1. SnTe2(001) surface in Pa-3, 7.5 Å thin film: PBEsol mean nearest-neighbour distance 2.799 Å, height difference between the highest and lowest nuclei in the film 4.923 Å, shortest nearest-neighbor distance 2.753 Å
2. VNb5N3(010) surface in Cm, 18.2 Å thin film: PBE mean nearest-neighbour distance 2.084 Å, height difference between the highest and lowest nuclei in the film 16.63 Å, shortest nearest-neighbor distance 1.989 Å
3. In2PAs(11-20) surface in P3m1, 6.3 Å thin film: PBEsol mean nearest-neighbour distance 2.549 Å, height difference between the highest and lowest nuclei in the film 4.796 Å, shortest nearest-neighbor distance 2.497 Å
4. Ga2PAs(100) surface in Pmn21, 7.9 Å thin film: PBEsol mean nearest-neighbour distance 2.359 Å, height difference between the highest and lowest nuclei in the film 6.513 Å, shortest nearest-neighbor distance 2.324 Å
5. YCo2Ge2 in I4/mmm, (100) surface, 7.8 Å film: PBEsol mean nearest-neighbour distance 2.407 Å, height difference between the highest and lowest nuclei in the film 6.278 Å, shortest nearest-neighbor distance 2.257 Å
6. SnHfO4(010) surface in Cmmm, 10.4 Å thin film: PBE mean nearest-neighbour distance 2.038 Å, height difference between the highest and lowest nuclei in the film 9.608 Å, shortest nearest-neighbor distance 1.990 Å
7. Pt4SeS7 in P3m1, sheet, 2 layers: r2SCAN+D3(BJ) mean nearest-neighbour distance 2.394 Å, thickness t measured between outermost atomic centres 7.868 Å, mean interlayer d-spacing 5.200 Å
8. Cd2P3I(001) surface in C2/c, 11.1 Å thin film: r2SCAN mean nearest-neighbour distance 2.475 Å, height difference between the highest and lowest nuclei in the film 10.26 Å, shortest nearest-neighbor distance 2.149 Å
9. Ga2TeSe in P3m1, 2D sheet, 2 ML: PBE+D3(BJ) mean nearest-neighbour distance 2.512 Å, thickness t measured between outermost atomic centres 12.96 Å, mean interlayer d-spacing 8.071 Å
10. Nb3TaS8(100) surface in Cmmm, 8.5 Å thin film: PBEsol mean nearest-neighbour distance 2.352 Å, height difference between the highest and lowest nuclei in the film 8.234 Å, shortest nearest-neighbor distance 2.296 Å
11. VPBr in P63mc, 2D sheet, 3 ML: PBE+D3(BJ) mean nearest-neighbour distance 2.422 Å, thickness t measured between outermost atomic centres 14.91 Å, mean interlayer d-spacing 5.885 Å
12. Nb2TaP3(11-20) surface in P-6m2, 5.0 Å thin film: PBE mean nearest-neighbour distance 2.499 Å, height difference between the highest and lowest nuclei in the film 3.700 Å, shortest nearest-neighbor distance 2.477 Å
13. NbTiSr2O6(100) surface in I4/m, 11.3 Å thin film: PBE mean nearest-neighbour distance 2.062 Å, height difference between the highest and lowest nuclei in the film 10.51 Å, shortest nearest-neighbor distance 1.789 Å
14. K3Rb2Cl5(010) surface in C2/m, 8.0 Å thin film: PBEsol mean nearest-neighbour distance 3.216 Å, height difference between the highest and lowest nuclei in the film 5.498 Å, shortest nearest-neighbor distance 3.127 Å
15. MoHfSi(100) surface in Pnma, 10.4 Å thin film: PBEsol mean nearest-neighbour distance 2.549 Å, height difference between the highest and lowest nuclei in the film 9.227 Å, shortest nearest-neighbor distance 2.401 Å
16. Ru, (10-10)-cut slab, approx. thickness 12 Å, Ni instead of the outermost Ru: PBEsol mean nearest-neighbour distance 2.563 Å, thickness t measured between outermost atomic centres 9.575 Å, substituent–host NN distance in the slab 2.494 Å
17. Ga3In2As5(100) surface in I-4m2, 6.2 Å thin film: PBEsol mean nearest-neighbour distance 2.499 Å, height difference between the highest and lowest nuclei in the film 4.709 Å, shortest nearest-neighbor distance 2.452 Å
18. sphalerite (ZnS), (110)-oriented surface, 3.8 Å thin film: PBEsol mean nearest-neighbour distance 2.238 Å, height difference between the highest and lowest nuclei in the film 2.211 Å, shortest nearest-neighbor distance 2.238 Å
19. hcp Cd(0001) surface, 16.9 Å thin film: PBEsol mean nearest-neighbour distance 2.939 Å, height difference between the highest and lowest nuclei in the film 14.04 Å, shortest nearest-neighbor distance 2.939 Å
20. Ge5Si2C(11-20) surface in P3m1, 7.5 Å thin film: PBEsol mean nearest-neighbour distance 2.238 Å, height difference between the highest and lowest nuclei in the film 6.955 Å, shortest nearest-neighbor distance 1.847 Å
21. NiAs-type BiNi(11-20) surface, 4.1 Å thin film: r2SCAN mean nearest-neighbour distance 2.563 Å, height difference between the highest and lowest nuclei in the film 2.585 Å, shortest nearest-neighbor distance 2.563 Å
22. wurtzite MgO in P63mc, (11-20) surface, 6.6 Å film: r2SCAN mean nearest-neighbour distance 1.916 Å, height difference between the highest and lowest nuclei in the film 4.876 Å, shortest nearest-neighbor distance 1.896 Å
23. MoTaS4 in C2/m, 2D sheet, layer count 1: PBE+D3(BJ) mean nearest-neighbour distance 2.426 Å, thickness t measured between outermost atomic centres 3.134 Å, lattice constant a 3.245 Å, lattice parameter b 5.626 Å
24. RhAgO2(10-10) surface in P63/mmc, 5.3 Å thin film: PBEsol mean nearest-neighbour distance 2.013 Å, height difference between the highest and lowest nuclei in the film 4.271 Å, shortest nearest-neighbor distance 1.969 Å